DFT results

interstitial H in amorphous In2O3 (mean over sites) was studied in DD-PBE0 + transition-state theory with r2SCAN prefactors (remark: a learned potential made the glass; not checked against measurements; in r2SCAN it would probably ionise first at most sites; a larger cell would probably lower r2SCAN's barrier at some sites), where its lg(k/s⁻¹) for the lowest-barrier H jump from metal to metal at 100 °C in charge state -1 equals 2.7, its lg(k/s⁻¹) for the lowest-barrier H jump from metal to metal at 250 °C in charge state -1 equals 5.7 and its lg(k/s⁻¹) for the lowest-barrier H jump from metal to metal at 400 °C in charge state -1 equals 7.3.
Within r2SCAN + transition-state theory, two H sitting in one O vacancy of amorphous InGaZnO4 (mean across sites) (remark: a learned potential made the glass; not checked against measurements) is found to have a lg(k/s⁻¹) for the lowest-barrier H jump from metal to metal at 100 °C in charge state 0 of 3.1, a lg(k/s⁻¹) for the lowest-barrier H jump from metal to metal at 250 °C in charge state 0 of 6.0 and a lg(k/s⁻¹) for the lowest-barrier H jump from metal to metal at 400 °C in charge state 0 of 7.6.
an interstitial H2 molecule in a-InGaO with In:Ga = 1:1 (mean across sites adjacent to voids) was studied in DD-PBE0 + transition-state theory with r2SCAN prefactors (remark: a learned potential made the glass; not checked against measurements), where its common logarithm of the H2 → M–H + hydroxyl hop rate per second over the lowest barrier, q = 0, 100 °C equals 4.9, its common logarithm of the H2 → M–H + hydroxyl hop rate per second over the lowest barrier, q = 0, 250 °C equals 7.0 and its common logarithm of the H2 → M–H + hydroxyl hop rate per second over the lowest barrier, q = 0, 400 °C equals 8.1.
an interstitial H2 molecule in amorphous In-Ga-Zn oxide (In:Ga:Zn = 4:2:3) (mean over sites beside voids) was studied in HSE06 (relaxed in HSE06) + transition-state theory with r2SCAN prefactors (remark: a learned potential made the glass; not checked against measurements), where its common logarithm of the H2 → M–H + hydroxyl hop rate per second over the lowest barrier, q = 0, 100 °C equals 7.1, its common logarithm of the H2 → M–H + hydroxyl hop rate per second over the lowest barrier, q = 0, 250 °C equals 8.7 and its common logarithm of the H2 → M–H + hydroxyl hop rate per second over the lowest barrier, q = 0, 400 °C equals 9.5.
Within HSE06 (relaxed in HSE06) + transition-state theory with r2SCAN prefactors, two H at a single O vacancy site in amorphous In Ga oxide with In and Ga in the atomic ratio 1:2 (mean across sites) (remark: a learned potential made the glass; not checked against measurements; a larger cell would probably lower r2SCAN's barrier at some sites) is found to have a log10 hop frequency per second over the lowest barrier taking two H bonded to metals to H2, charge 0, 100 °C of -10.7, a log10 hop frequency per second over the lowest barrier taking two H bonded to metals to H2, charge 0, 250 °C of -3.6 and a log10 hop frequency per second over the lowest barrier taking two H bonded to metals to H2, charge 0, 400 °C of 0.4.
interstitial hydrogen in amorphous indium gallium zinc oxide (In:Ga:Zn = 1:3:6) (mean across sites) was studied in HSE06 + transition-state theory with r2SCAN prefactors (remark: a learned potential made the glass; not checked against measurements; only 15 of 32 sites gave a value; a larger cell would probably lower r2SCAN's barrier at most sites), where its log10 k_hop(100 °C) in s⁻¹, minimum-E_a transfer of H from a metal cation to a lattice oxygen giving OH, charge state -1 equals -2.2, its log10 k_hop(250 °C) in s⁻¹, minimum-E_a transfer of H from a metal cation to a lattice oxygen giving OH, charge state -1 equals 2.1 and its log10 k_hop(400 °C) in s⁻¹, minimum-E_a transfer of H from a metal cation to a lattice oxygen giving OH, charge state -1 equals 4.6.
Within HISS + transition-state theory with r2SCAN prefactors, an interstitial H2 molecule in amorphous In-Ga-Zn oxide (In:Ga:Zn = 1:4:1) (mean over sites beside voids) (remark: a learned potential made the glass; not checked against measurements) is found to have a common logarithm of the H2 → M–H + hydroxyl hop rate per second over the lowest barrier, q = 0, 100 °C of 0.2, a common logarithm of the H2 → M–H + hydroxyl hop rate per second over the lowest barrier, q = 0, 250 °C of 3.6 and a common logarithm of the H2 → M–H + hydroxyl hop rate per second over the lowest barrier, q = 0, 400 °C of 5.4.
vacant O site in amorphous In–Ga–Zn oxide (In:Ga:Zn = 3:1:1) (mean across sites) was studied in HSE06 + transition-state theory with r2SCAN prefactors (remark: a learned potential made the glass; not checked against measurements), where its log10 of the vacancy hop rate (s⁻¹), lowest-barrier hop, charge state +2, 100 °C equals 5.3, its log10 of the vacancy hop rate (s⁻¹), lowest-barrier hop, charge state +2, 250 °C equals 7.4 and its log10 of the vacancy hop rate (s⁻¹), lowest-barrier hop, charge state +2, 400 °C equals 8.7.
an interstitial H2 molecule in amorphous In-Ga-Zn oxide (In:Ga:Zn = 2:3:1) (mean over sites beside voids) was studied in HSE06 + transition-state theory with r2SCAN prefactors (remark: a learned potential made the glass; not checked against measurements), where its lg of the lowest-barrier H2 hop rate in s⁻¹ at 100 °C and charge 0 equals -1.2, its lg of the lowest-barrier H2 hop rate in s⁻¹ at 250 °C and charge 0 equals 2.7 and its lg of the lowest-barrier H2 hop rate in s⁻¹ at 400 °C and charge 0 equals 4.9.
an O vacancy holding two H in amorphous In-Zn oxide (In:Zn = 1:1) (mean over sites) was studied in HISS + transition-state theory with r2SCAN prefactors (remark: a learned potential made the glass; not checked against measurements; a larger cell would probably lower r2SCAN's barrier at most sites), where its log10 hop frequency per second over the lowest barrier taking two H bonded to metals to H2, charge 0, 100 °C equals -5.1, its log10 hop frequency per second over the lowest barrier taking two H bonded to metals to H2, charge 0, 250 °C equals 0.0 and its log10 hop frequency per second over the lowest barrier taking two H bonded to metals to H2, charge 0, 400 °C equals 2.9.
vacant O site in amorphous In–Ga–Zn oxide (In:Ga:Zn = 5:1:3) (mean across sites) was studied in DD-PBE0 + transition-state theory with r2SCAN prefactors (remark: a learned potential made the glass; not checked against measurements), where its log10 of the vacancy hop rate (s⁻¹), lowest-barrier hop, charge state +2, 100 °C equals 3.6, its log10 of the vacancy hop rate (s⁻¹), lowest-barrier hop, charge state +2, 250 °C equals 6.2 and its log10 of the vacancy hop rate (s⁻¹), lowest-barrier hop, charge state +2, 400 °C equals 7.7.
two H at a single O vacancy site in amorphous Ga Zn oxide with Ga and Zn in the atomic ratio 2:1 (mean across sites) was studied in r2SCAN + transition-state theory (remark: a learned potential made the glass; not checked against measurements), where its lg(k/s⁻¹) for the lowest-barrier H jump from metal to metal at 100 °C in charge state 0 equals 2.1, its lg(k/s⁻¹) for the lowest-barrier H jump from metal to metal at 250 °C in charge state 0 equals 5.3 and its lg(k/s⁻¹) for the lowest-barrier H jump from metal to metal at 400 °C in charge state 0 equals 7.1.
(H2)_i in amorphous In–Ga–Zn–O (In:Ga:Zn = 4:1:1) (mean across sites adjacent to voids) was studied in r2SCAN + transition-state theory (remark: a learned potential made the glass; not checked against measurements), where its common logarithm of the H2 → M–H + hydroxyl hop rate per second over the lowest barrier, q = 0, 100 °C equals 6.3, its common logarithm of the H2 → M–H + hydroxyl hop rate per second over the lowest barrier, q = 0, 250 °C equals 8.0 and its common logarithm of the H2 → M–H + hydroxyl hop rate per second over the lowest barrier, q = 0, 400 °C equals 8.9.
hydrogen interstitial (H_i) in amorphous In-Zn oxide with In:Zn = 1:5 (mean across sites) was studied in r2SCAN + transition-state theory (remark: a learned potential made the glass; not checked against measurements), where its log10 k_hop(100 °C) in s⁻¹, minimum-E_a H⁺ transfer to a neighbouring O, defect charge +1 equals 5.6, its log10 k_hop(250 °C) in s⁻¹, minimum-E_a H⁺ transfer to a neighbouring O, defect charge +1 equals 7.8 and its log10 k_hop(400 °C) in s⁻¹, minimum-E_a H⁺ transfer to a neighbouring O, defect charge +1 equals 9.0.
Within DD-PBE0 + transition-state theory with r2SCAN prefactors, an interstitial H2 molecule in amorphous In-Ga oxide (In:Ga = 1:5) (mean over sites beside voids) (remark: a learned potential made the glass; not checked against measurements) is found to have a lg of the lowest-barrier H2 hop rate in s⁻¹ at 100 °C and charge 0 of -1.2, a lg of the lowest-barrier H2 hop rate in s⁻¹ at 250 °C and charge 0 of 2.7 and a lg of the lowest-barrier H2 hop rate in s⁻¹ at 400 °C and charge 0 of 4.8.
Within HSE06 (relaxed in HSE06) + transition-state theory with r2SCAN prefactors, interstitial hydrogen in amorphous indium gallium zinc oxide (In:Ga:Zn = 5:1:6) (mean across sites) (remark: a learned potential made the glass; not checked against measurements; only 8 of 28 sites gave a value; in r2SCAN it would probably ionise first at some sites; a larger cell would probably lower r2SCAN's barrier at most sites) is found to have a log10 k_hop(100 °C) in s⁻¹, minimum-E_a transfer of H from a metal cation to a lattice oxygen giving OH, charge state -1 of -2.4, a log10 k_hop(250 °C) in s⁻¹, minimum-E_a transfer of H from a metal cation to a lattice oxygen giving OH, charge state -1 of 2.1 and a log10 k_hop(400 °C) in s⁻¹, minimum-E_a transfer of H from a metal cation to a lattice oxygen giving OH, charge state -1 of 4.6.
V_O containing one H in a-Ga2O3 (mean across sites) was studied in HSE06 + transition-state theory with r2SCAN prefactors (remark: a learned potential made the glass; not checked against measurements), where its lg(k/s⁻¹) for the lowest-barrier H jump from metal to metal at 100 °C in charge state +1 equals -8.4, its lg(k/s⁻¹) for the lowest-barrier H jump from metal to metal at 250 °C in charge state +1 equals -2.1 and its lg(k/s⁻¹) for the lowest-barrier H jump from metal to metal at 400 °C in charge state +1 equals 1.3.
a V_O filled by two H in amorphous In-Ga-Zn-O, In:Ga:Zn = 2:1:2 (mean across sites) was studied in HSE06 (relaxed in HSE06) + transition-state theory with r2SCAN prefactors (remark: a learned potential made the glass; not checked against measurements; a larger cell would probably lower r2SCAN's barrier at some sites), where its log10 hop frequency per second over the lowest barrier taking two H bonded to metals to H2, charge 0, 100 °C equals -7.3, its log10 hop frequency per second over the lowest barrier taking two H bonded to metals to H2, charge 0, 250 °C equals -1.4 and its log10 hop frequency per second over the lowest barrier taking two H bonded to metals to H2, charge 0, 400 °C equals 1.9.
an O vacancy holding two H in amorphous Ga-Zn oxide (Ga:Zn = 1:2) (mean over sites) was studied in HSE06 + transition-state theory with r2SCAN prefactors (remark: a learned potential made the glass; not checked against measurements), where its log10 hop frequency per second over the lowest barrier taking two H bonded to metals to H2, charge 0, 100 °C equals -6.7, its log10 hop frequency per second over the lowest barrier taking two H bonded to metals to H2, charge 0, 250 °C equals -1.0 and its log10 hop frequency per second over the lowest barrier taking two H bonded to metals to H2, charge 0, 400 °C equals 2.1.
Within HSE06 + transition-state theory with r2SCAN prefactors, interstitial hydrogen in amorphous indium gallium zinc oxide (In:Ga:Zn = 2:1:1) (mean across sites) (remark: a learned potential made the glass; not checked against measurements; in r2SCAN it would probably ionise first at some sites) is found to have a lg(k/s⁻¹) for the lowest-barrier H jump from metal to metal at 100 °C in charge state -1 of 2.4, a lg(k/s⁻¹) for the lowest-barrier H jump from metal to metal at 250 °C in charge state -1 of 5.5 and a lg(k/s⁻¹) for the lowest-barrier H jump from metal to metal at 400 °C in charge state -1 of 7.2.
an interstitial H2 molecule in amorphous In-Zn oxide (In:Zn = 1:2) (mean over sites beside voids) was studied in HSE06 (relaxed in HSE06) + transition-state theory with r2SCAN prefactors (remark: a learned potential made the glass; not checked against measurements), where its lg of the lowest-barrier H2 hop rate in s⁻¹ at 100 °C and charge 0 equals -3.0, its lg of the lowest-barrier H2 hop rate in s⁻¹ at 250 °C and charge 0 equals 1.4 and its lg of the lowest-barrier H2 hop rate in s⁻¹ at 400 °C and charge 0 equals 3.9.
vacant O site in amorphous In–Ga–Zn oxide (In:Ga:Zn = 1:1:4) (mean across sites) was studied in r2SCAN + transition-state theory (remark: a learned potential made the glass; not checked against measurements), where its log10 of the vacancy hop rate (s⁻¹), lowest-barrier hop, charge state +2, 100 °C equals 5.3, its log10 of the vacancy hop rate (s⁻¹), lowest-barrier hop, charge state +2, 250 °C equals 7.5 and its log10 of the vacancy hop rate (s⁻¹), lowest-barrier hop, charge state +2, 400 °C equals 8.8.
Within DD-PBE0 + transition-state theory with r2SCAN prefactors, an O vacancy holding one H in amorphous In-Ga-Zn oxide (In:Ga:Zn = 1:1:2) (mean over sites) (remark: a learned potential made the glass; not checked against measurements) is found to have a lg(k/s⁻¹) for the lowest-barrier H jump from metal to metal at 100 °C in charge state +1 of -11.1, a lg(k/s⁻¹) for the lowest-barrier H jump from metal to metal at 250 °C in charge state +1 of -4.1 and a lg(k/s⁻¹) for the lowest-barrier H jump from metal to metal at 400 °C in charge state +1 of -0.2.
two H at a single O vacancy site in amorphous Ga Zn oxide with Ga and Zn in the atomic ratio 1:1 (mean across sites) was studied in r2SCAN + transition-state theory (remark: a learned potential made the glass; not checked against measurements), where its log10 k, k in s⁻¹, for the lowest-barrier conversion of two H on metals into one H on metal and one hydroxyl, charge state 0, 100 °C equals -6.2, its log10 k, k in s⁻¹, for the lowest-barrier conversion of two H on metals into one H on metal and one hydroxyl, charge state 0, 250 °C equals -0.7 and its log10 k, k in s⁻¹, for the lowest-barrier conversion of two H on metals into one H on metal and one hydroxyl, charge state 0, 400 °C equals 2.4.